Q: What does HSE06 with spin–orbit coupling give for the interface of Hg<sub>0.0625</sub>Cd<sub>0.125</sub>Mg<sub>0.8125</sub>S<sub>0.3125</sub>Te<sub>0.6875</sub> with Hg<sub>0.3125</sub>Zn<sub>0.4375</sub>Mg<sub>0.25</sub>Te, coherently strained to (001)-oriented Zn<sub>0.3125</sub>Mg<sub>0.6875</sub>Te?
A: The E<sub>c</sub>(Hg<sub>0.3125</sub>Zn<sub>0.4375</sub>Mg<sub>0.25</sub>Te) - E<sub>c</sub>(Hg<sub>0.0625</sub>Cd<sub>0.125</sub>Mg<sub>0.8125</sub>S<sub>0.3125</sub>Te<sub>0.6875</sub>) is -0.257 eV, the E<sub>v</sub>(Hg<sub>0.0625</sub>Cd<sub>0.125</sub>Mg<sub>0.8125</sub>S<sub>0.3125</sub>Te<sub>0.6875</sub>) - E<sub>v</sub>(Hg<sub>0.3125</sub>Zn<sub>0.4375</sub>Mg<sub>0.25</sub>Te) is -0.654 eV, the theoretical band gap of Hg<sub>0.0625</sub>Cd<sub>0.125</sub>Mg<sub>0.8125</sub>S<sub>0.3125</sub>Te<sub>0.6875</sub> is 2.171 eV and the theoretical band gap of Hg<sub>0.3125</sub>Zn<sub>0.4375</sub>Mg<sub>0.25</sub>Te is 1.260 eV.

Q: What does HSE06 with spin–orbit coupling give for the interface of In<sub>0.6875</sub>Al<sub>0.3125</sub>As<sub>0.6875</sub>Sb<sub>0.3125</sub> with GaSb, coherently strained to (110)-oriented GaSb?
A: The E<sub>c</sub>(GaSb) - E<sub>c</sub>(In<sub>0.6875</sub>Al<sub>0.3125</sub>As<sub>0.6875</sub>Sb<sub>0.3125</sub>) is 0.459 eV, the E<sub>v</sub>(In<sub>0.6875</sub>Al<sub>0.3125</sub>As<sub>0.6875</sub>Sb<sub>0.3125</sub>) - E<sub>v</sub>(GaSb) is -0.469 eV, the theoretical band gap of In<sub>0.6875</sub>Al<sub>0.3125</sub>As<sub>0.6875</sub>Sb<sub>0.3125</sub> is 0.603 eV and the theoretical band gap of GaSb is 0.593 eV.